First-principles data

α-AlF3(01-12) at its sixfold site, reaction Al(tfac)* + 2 F* → Al vacancy + AlF2(tfac)(g) (tfac = trifluoroacetylacetonate) at a top Al atom (originally bonded to 6 F), 1.92 nm² cell
functional: rev-vdW-DF2//r2SCAN+rVV10
remark: not checked against measurements
energy cost of releasing the etch product from the surface into the gas phase: 5.04 eV

CoCl₂(10-14) with an extra CoCl₂ formula unit, reaction Co(en)* + 2 Cl* → CoCl2(en)(g) (en = ethylenediamine) at the added Co atom (originally bonded to 4 Cl), 1.49 nm² surface cell
functional: rev-vdW-DF2//r2SCAN+rVV10
remark: not checked against measurements; its electronic state is in doubt
energy cost of releasing the etch product from the surface into the gas phase: 1.50 eV

clean (0001)-oriented α-Al₂O₃ slab, reaction Al(OiPr)3* + 3 H* (on O) → Al vacancy holding 3 H + Al(OiPr)3(g) at a top Al atom (originally bonded to 3 O), 1.37 nm² surface cell
functional: RPBE//r2SCAN+rVV10
remark: not checked against measurements
energy cost of releasing the etch product from the surface into the gas phase: 4.70 eV

ScF3(100) at its sixfold site, reaction Sc(py)* + 3 F* → Sc vacancy + ScF3(py)(g) (py = pyridine) at a top Sc atom (originally bonded to 6 F), 1.62 nm² cell
functional: HSE06-D3(BJ)//r2SCAN+rVV10
remark: not checked against measurements; a state may be metastable; includes a rearrangement of the surface; the vacancy's form may be peculiar to r2SCAN+rVV10
energy cost of releasing the etch product from the surface into the gas phase: 4.86 eV

F-terminated m-ZrO₂(-111) (18.0 F nm⁻²), reaction Zr(NH3)2* + 4 F* → Zr vacancy + ZrF4(NH3)2(g) at a top Zr atom (originally bonded to 6 F; already out on the surface, 6.4 Å from its lattice site), reconstructed surface, 1.33 nm² cell
functional: r2SCAN+rVV10
remark: not checked against measurements; the last uptake includes an O atom's return to its site; the surface has many rebuilt forms, and lower ones may exist; the surface is metastable, as it has a lower form
energy cost of releasing the etch product from the surface into the gas phase: 3.64 eV

(001) CuCl₂ surface, reaction Cu(tfac)* + Cl* → Cu vacancy + CuCl(tfac)(g) (tfac = trifluoroacetylacetonate) at a top Cu atom (originally bonded to 4 Cl), 1.67 nm² surface cell
functional: r2SCAN+rVV10
remark: not checked against measurements; a lower magnetic state may exist
energy cost of releasing the etch product from the surface into the gas phase: 1.92 eV

bare MgO(100) surface, reaction MgCl2(N2H4)* + 2 H* (on O) → Mg vacancy holding 2 H + MgCl2(N2H4)(g) at a top Mg atom (originally bonded to 5 O), 1.41 nm² surface cell
functional: RPBE//r2SCAN+rVV10
remark: not checked against measurements; a state may be metastable
energy cost of releasing the etch product from the surface into the gas phase: 1.51 eV

(10-14) MnCl₂ surface, reaction Mn(NMe2)2* → Mn vacancy + Mn(NMe2)2(g) at a top Mn atom (originally bonded to 5 Cl), 1.58 nm² surface cell
functional: ωB97M-V//r2SCAN+rVV10
remark: not checked against measurements
energy cost of releasing the etch product from the surface into the gas phase: 3.82 eV

SnF4(001), reaction Sn(en)* + 4 F* → Sn vacancy + SnF4(en)(g) (en = ethylenediamine) at a top Sn atom (originally bonded to 6 F), 1.65 nm² cell
functional: HSE06-D3(BJ)//r2SCAN+rVV10
remark: not checked against measurements
energy cost of releasing the etch product from the surface into the gas phase: 4.15 eV

(110) CuCl surface, reaction Cu(SCH3)* → Cu vacancy + Cu(SCH3)(g) at a top Cu atom (originally bonded to 3 Cl), 1.60 nm² surface cell
functional: RPBE//r2SCAN+rVV10
remark: not checked against measurements; the whole slab distorted, so it may not be the real surface
energy cost of releasing the etch product from the surface into the gas phase: 2.13 eV

GaF₃(01-12) with an extra GaF₃ formula unit, reaction Ga(TMEDA)* + 3 F* → GaF3(TMEDA)(g) (TMEDA = tetramethylethylenediamine) at the added Ga atom (originally bonded to 6 F), 2.01 nm² surface cell
functional: RPBE//r2SCAN+rVV10
remark: not checked against measurements
energy cost of releasing the etch product from the surface into the gas phase: 1.62 eV

(110) NiF₂ surface, reaction Ni(C2H5)2* → Ni vacancy + Ni(C2H5)2(g) at a top Ni atom (originally bonded to 5 F), 1.20 nm² surface cell
functional: rev-vdW-DF2//r2SCAN+rVV10
remark: not checked against measurements; electrons also move or pair; its electronic state is in doubt
energy cost of releasing the etch product from the surface into the gas phase: 2.28 eV

α-PdCl₂(110) slab, reaction Pd(N2H4)2* + 2 Cl* → Pd vacancy + PdCl2(N2H4)2(g) at a top Pd atom (originally bonded to 4 Cl), 1.55 nm² surface cell
functional: RPBE//r2SCAN+rVV10
remark: not checked against measurements
energy cost of releasing the etch product from the surface into the gas phase: 0.69 eV

(10-14) FeCl₂ surface, reaction FeI* + Cl* → Fe vacancy + FeClI(g) at a top Fe atom (originally bonded to 5 Cl), 1.50 nm² surface cell
functional: RPBE//r2SCAN+rVV10
remark: not checked against measurements; includes a rearrangement of the surface; its electronic state is in doubt; the vacancy's form may be peculiar to r2SCAN+rVV10
energy cost of releasing the etch product from the surface into the gas phase: 0.08 eV

amorphous ZrF₄, reaction Zr(NMe2)3* + F* → Zr vacancy + ZrF(NMe2)3(g) at a top Zr atom (originally bonded to 6 F), 1.39 nm² surface cell
functional: rev-vdW-DF2//r2SCAN+rVV10
remark: not checked against measurements; a state may be metastable; one site of one small amorphous model
energy cost of releasing the etch product from the surface into the gas phase: 2.79 eV

ZrF₄(100) in the β phase, reaction Zr(CH3COO)4* → Zr vacancy + Zr(CH3COO)4(g) at a top Zr atom (originally bonded to 6 F), 1.54 nm² surface cell
functional: r2SCAN+rVV10
remark: not checked against measurements; a state may be metastable
energy cost of releasing the etch product from the surface into the gas phase: 4.45 eV